* freestanding HfO₂ membrane with (-101) faces and 7 cation layers, derived from the monoclinic P21/c polymorph, bare: one-shot HSE06 on r2SCAN+rVV10 orbitals and geometries (remark: not checked against measurements) γ_surf (mean of both faces) 1.47 J/m^2, total energy relative to the bulk m-phase (P21/c) 456.0 meV per cation